Calculated properties

crystal, space group, case, theory, shortest distance from W to the nearest W [Å], shortest distance from W to the nearest Zr [Å], shortest distance from W to the nearest N [Å], shortest distance from Zr to the nearest Zr [Å], shortest distance from Zr to the nearest N [Å], shortest distance from N to the nearest N [Å]
zirconium mononitride (ZrN), "Fm-3m, cubic", "tungsten atoms randomly occupying zirconium lattice sites, 12.0 per 100 lattice sites, or 24% of the Zr sites", GGA-PBEsol, 2.69, 2.88, 2.09, 3.04, 2.15, 2.81